{"formula": "La2NiPt4Sb3", "sg": "P-4m2, #115", "xc": "DFT (r2SCAN)", "magnetic moment at the Ni site [μ_B]": 0.79}
{"formula": "Tl2HgNpBr8", "sg": "P2/m, #10", "xc": "r2SCAN+rVV10", "magnetic moment at the Np site [μ_B]": 2.97}
{"formula": "FePaOsO6", "sg": "C2/c, #15", "xc": "r2SCAN+U", "magnetic moment at the Fe site [μ_B]": 3.41, "magnetic moment at the Pa site [μ_B]": -0.06, "magnetic moment at the Os site [μ_B]": -1.24}
{"formula": "NaBeVSe3", "sg": "Cmcm, #63", "xc": "DFT (r2SCAN)", "magnetic moment at the V site [μ_B]": 1.85}
{"formula": "RbK3Pt2As2", "sg": "Pm", "xc": "r2SCAN+rVV10", "magnetic moment at the Pt site [μ_B]": 0.14}
{"formula": "YCu2F6", "sg": "C2/m, #12", "xc": "r2SCAN+U", "magnetic moment at the Cu site [μ_B]": 0.42}
{"formula": "Cs2CuFe3F12", "sg": "P-1", "xc": "r2SCAN+U", "magnetic moment at the Cu site [μ_B]": -0.77}
{"formula": "Rb4Pu3ZrSe8", "sg": "R-3m, #166", "xc": "r2SCAN+rVV10", "magnetic moment at the Pu site [μ_B]": 4.98, "magnetic moment at the Zr site [μ_B]": 0.20}
{"formula": "ScZr2Co3", "sg": "P4/mmm, #123", "xc": "DFT (r2SCAN)", "magnetic moment at the Sc site [μ_B]": -0.29, "magnetic moment at the Zr site [μ_B]": -0.27}
{"formula": "Bi12CrO20", "sg": "I23", "xc": "r2SCAN+U", "magnetic moment at the Cr site [μ_B]": 1.51}
{"formula": "Tl2SrUBr8", "sg": "P-1, #2", "xc": "r2SCAN+U", "magnetic moment at the U site [μ_B]": 1.96}
{"formula": "Sr4GeBi", "sg": "C2/c", "xc": "DFT (r2SCAN)", "magnetic moment at the Bi site [μ_B]": 0.03}
{"formula": "Ni(BF4)2", "sg": "C2/c, #15", "xc": "r2SCAN+U+rVV10", "magnetic moment at the Ni site [μ_B]": 1.76}
{"formula": "MnPd5Zn6", "sg": "Immm", "xc": "DFT (r2SCAN)", "magnetic moment at the Mn site [μ_B]": 3.93}
{"formula": "MgPa4O10", "sg": "I4/m, #87", "xc": "DFT (r2SCAN)", "magnetic moment at the Pa site [μ_B]": 0.38}
{"formula": "Ca3AlO", "sg": "Pm-3m", "xc": "DFT (r2SCAN)", "magnetic moment at the Al site [μ_B]": 0.20}